Computed values

Compound, Case, Theory, Remark, Result
a-InZnO (In:Zn = 5:1), "In atom (with a share of the trapped electrons; neighbours O at 2.10, 2.19 and 2.26 Å; nearest metal In at 3.26 Å; 1.86 Å from the defect) at an O vacancy (charge 0; the missing O was bonded to 4 In; nearest metals In at 1.9 Å, In at 2.3 Å, In at 2.5 Å, In at 2.7 Å and Zn at 3.1 Å)", LAK ΔSCF on r2SCAN geometries, not checked against measurements; a learned potential made the glass; it may ionize in a larger cell, core-level In 3d binding-energy shift (relative to its element's mean in the defect-free film) -0.61 eV
amorphous In-Zn oxide (In:Zn = 2:1), "In atom (with a share of the trapped electrons; neighbours O at 2.12, 2.13, 2.22 and 2.25 Å; nearest metal In at 2.85 Å; 1.96 Å from the defect) at an O vacancy (charge 0; the missing O was bonded to 3 In and 1 Zn; nearest metals In at 2.0 Å, In at 2.1 Å, In at 2.5 Å, Zn at 2.8 Å and In at 3.0 Å)", LAK ΔSCF on r2SCAN geometries, not checked against measurements; a learned potential made the glass; it may ionize in a larger cell, core-level In 3d binding-energy shift (relative to its element's mean in the defect-free film) -0.23 eV
amorphous 10:1:1 indium-gallium-zinc oxide, "In atom (with a share of the trapped electrons; neighbours O at 2.17, 2.17, 2.21 and 2.22 Å; nearest metal In at 2.96 Å; 1.8 Å from the defect) at an O vacancy holding one H (charge -1; as H on metal; the missing O was bonded to 3 In; nearest metals In at 1.8 Å, In at 2.2 Å, In at 2.2 Å, In at 2.9 Å and In at 3.6 Å)", HSE06 ΔSCF on r2SCAN geometries, "not checked against measurements; a learned potential made the glass; it may ionize in a larger cell; metals trap two of the electrons, and in HSE06 such forms are almost never as stable as charge +1; without the cell's charged background, about 0.2 eV higher per unit of positive charge", core-level In 3d binding-energy shift (relative to its element's mean in the defect-free film) -0.90 eV
amorphous 1:2:1 indium-gallium-zinc oxide, nearest metal to an H on metal at an O vacancy holding one H (charge -1; with two electrons trapped on metals), HSE06 ΔSCF on r2SCAN geometries, "not checked against measurements; a learned potential made the glass; without the cell's charged background, about 0.2 eV higher per unit of positive charge; some sites may ionize in a larger cell; most sites are probably less stable than at charge +1", "core-level In 3d binding-energy shift (relative to its element's mean in the defect-free film, mean over 4 sites where that is In) -0.03 eV; core-level In 3d binding-energy shift (relative to its element's mean in the defect-free film, lowest of 4 sites where that is In) -0.15 eV; core-level In 3d binding-energy shift (relative to its element's mean in the defect-free film, highest of 4 sites where that is In) 0.08 eV"
amorphous 1:1:4 indium-gallium-zinc oxide, "In atom (with a share of the trapped electrons; neighbours O at 2.04, 2.10 and 2.30 Å; nearest metal Zn at 2.73 Å; 1.82 Å from the defect) at an O vacancy holding one H (charge -1; as H on metal; the missing O was bonded to 1 In and 2 Zn; nearest metals Zn at 1.6 Å, Zn at 1.8 Å, In at 1.8 Å, In at 2.8 Å and Zn at 2.8 Å)", LAK ΔSCF on r2SCAN geometries, "not checked against measurements; a learned potential made the glass; metals trap two of the electrons, and in HSE06 such forms are almost never as stable as charge +1; without the cell's charged background, about 0.2 eV higher per unit of positive charge", core-level In 3d binding-energy shift (relative to its element's mean in the defect-free film) -0.30 eV
a-InGaO (In:Ga = 1:1), "In atom (with a share of the trapped electrons; neighbours O at 2.11, 2.12, 2.25 and 2.26 Å; nearest metal Ga at 2.67 Å; 3.15 Å from the defect) at interstitial H (charge -1; as a hydroxyl; nearest metals Ga at 2.3 Å, Ga at 2.5 Å, In at 2.5 Å, In at 3.2 Å and In at 3.2 Å)", r2SCAN ΔSCF, "not checked against measurements; a learned potential made the glass; metals trap two of the electrons, and in HSE06 such forms are almost never as stable as charge +1; includes a lasting rearrangement of the glass; without the cell's charged background, about 0.2 eV higher per unit of positive charge", core-level In 3d binding-energy shift (relative to its element's mean in the defect-free film) -0.51 eV
amorphous InGaZnO4, "In atom (neighbours O at 2.15, 2.17, 2.19, 2.40 and 2.59 Å; H at 1.71 Å; nearest metal Zn at 3.00 Å; 1.71 Å from the defect) at an O vacancy holding one H (charge -1; as H on metal; the missing O was bonded to 1 In and 2 Ga; nearest metals Ga at 1.7 Å, Ga at 1.8 Å, In at 2.4 Å, Zn at 2.8 Å and Zn at 3.2 Å)", HSE06 ΔSCF on r2SCAN geometries, "not checked against measurements; a learned potential made the glass; metals trap two of the electrons, and in HSE06 such forms are almost never as stable as charge +1; without the cell's charged background, about 0.2 eV higher per unit of positive charge", core-level In 3d binding-energy shift (relative to its element's mean in the defect-free film) -0.29 eV
amorphous 2:3:1 indium-gallium-zinc oxide, "In atom (neighbours O at 2.05, 2.06, 2.14, 2.24, 2.48 and 2.55 Å; nearest metal Ga at 3.05 Å; 2.73 Å from the defect) at interstitial H (charge +1; as a hydroxyl; nearest metals Zn at 2.3 Å, Ga at 2.6 Å, In at 2.6 Å, In at 2.7 Å and Ga at 2.9 Å)", r2SCAN ΔSCF, "not checked against measurements; a learned potential made the glass; without the cell's charged background, about 0.2 eV higher per unit of positive charge", core-level In 3d binding-energy shift (relative to its element's mean in the defect-free film) 0.22 eV